Simulation summary

When CsAgSiC (Ama2) is calculated with r2SCAN, the calculated density is 3.138 g/cm³, the ⟨d_NN⟩ is 2.237 Å, the cell length a is 8.319 Å, the lattice parameter b is 8.841 Å, the lattice constant c is 8.083 Å and the mean C NN distance is 1.656 Å. We ran GFN1-xTB (tight binding) on SiGe (P-6m2) and found that its energy relative to zinc blende is 6.90 meV/atom. When HfSnSe4 (P2/m) is calculated with HSE06+D3(BJ), the ΔH_f is -0.9 eV atom⁻¹. When trigonal BaSi2 (P-3m1) (-2.25% biaxial strain in the (11-20) plane) is calculated with PBEsol (remark: doubtful: two programs disagree under PBEsol), the electron-phonon coupling strength λ is 0.484. We ran PBEsol on Ge5S2Se2Te (R3m) (remark: doubtful) and found that its lattice thermal conductivity κ_L along c at 300 K is 0.974 W m⁻¹ K⁻¹. We ran r2SCAN on LiTiPtTl (F-43m) and found that its direction-averaged lattice contribution to the thermal conductivity at 300 K is 4.138 W m⁻¹ K⁻¹ and its mean phonon thermal conductivity κ_ph at 300 K, excluding phonon-isotope scattering is 4.161 W m⁻¹ K⁻¹. We ran r²SCAN+D3(BJ)-ATM on Sr5MgO6 (C2/m) (+2% isotropic strain within the (100) plane) and found that its strain energy per atom is 7.527 meV/atom and its mean biaxial stress (tension positive) is 3.731 GPa. When Ba2LuAsO6 (Fm-3m) is calculated with r2SCAN, the atomic volume is 13 Å^3/atom. We ran r2SCAN on ZrCr2SiC4 (P3m1) and found that its lowest zone-centre optic mode frequency (negative when imaginary) is 91.19 cm-1. We ran PBEsol on KIrSe2 (R3m) (remark: without LO-TO splitting) and found that its top zone-centre optical mode is 220 cm-1. We ran r²SCAN+rVV10+SOC on double perovskite Ba2CdWO6 and found that its atomic volume is 14 Å^3/atom. When Nb2Pd (Fmmm) (-1% isotropic strain within the (100) plane) is calculated with HSE12s, the DOS within ~0.2 eV of E_F is 0.568 states/eV per atom, the mean Fermi speed is 5.979 10⁵ m/s, the strain energy per atom is 1.558 meV/atom and the mean biaxial stress (tension positive) is -1.513 GPa. When ScIn2AlN4 (Cmmm) is calculated with OFR2, the atomic volume is 11 Å^3/atom. We ran PBEsol on Pd2Ni (I4/mmm) (uniaxial strain ∥ [001]: +3%) and found that its net spin moment is 0.5 μB per atom. When BaCaCu2Ga2 (P-3m1) is calculated with PBEsol, the ΔH_f is -0.3 eV atom⁻¹. We ran r²SCANh on tetragonal PbTiO3 (+1.5% isotropic strain within the (110) plane) and found that its computed smallest valence-to-conduction band gap at the same k-point is 3.875 eV.